Calculated properties

Within DFT (r2SCAN), the (210) surface of A15 Mo3Si [Pm-3n] is found to have a surface energy of 2.90 J/m2.

the Sc2WO6(201) surface [P42/mnm] was studied in DFT (r2SCAN), where its surface energy equals 1.21 J/m2.

Within DFT (r2SCAN), the Ca5Ni3(20-1) surface [C2/m] (no spin) is found to have a surface energy of 0.46 J/m2.

Within DFT (r2SCAN), the TaMo7(114) surface [Immm] is found to have a surface energy of 3.05 J/m2.